Calculated properties

Task: estimate the HSE06 result for O on N's site in wurtzite AlN [P63mc] (in its lowest form at each charge) (remark: not checked against measurements).
Answer: relaxation volume ΔV_rel of the -1 charge state, Fermi energy at the valence band edge 5.2 Å3, relaxation volume for q = -1, EF at the CBM -1.8 Å3, ∂E^f/∂ε_biax, (001) plane, tensile ε > 0, q = -1, EF = VBM -159 meV/%, strain sensitivity of the defect formation energy under [100] uniaxial tensile stress, signed minimum over orientations (q = -1, Fermi level at VBM) -71 meV/% and max. dE_f/dε over orientations (uniaxial stress ∥ [100], tensile ε > 0, q = -1, EF = E_VBM) -27 meV/%